Calculated properties

r²SCAN gives MnSbO2Cl (P2_1/c, monoclinic) a calculated minimum direct energy gap of 2.70 eV.

HSE predicts that Tl2C15F2 (P1, triclinic) has a calculated minimum direct energy gap of 0.17 eV.

HSE gives Mg4Sb2O9 (P-3c1, trigonal) a calculated minimum direct energy gap of 4.85 eV.

HSE gives Ba3La2Al2O7(O2)2 (I4/mmm, tetragonal) a calculated minimum direct energy gap of 3.64 eV.

r2SCAN+rVV10 gives Cs2SrBr2Cl2 (I4/mmm) a calculated minimum direct energy gap of 5.15 eV.

HSE predicts that ordered BaAs0.5P2.5 (Cm, monoclinic) has a calculated minimum direct energy gap of 1.22 eV.

HSE predicts that PtInI7 (P-1) has a calculated minimum direct energy gap of 1.57 eV.

r2SCANh gives Y2V2O3S2 (I4/mmm, tetragonal) a calculated minimum direct energy gap of 1.77 eV and a mass density of 4.89 g cm⁻³.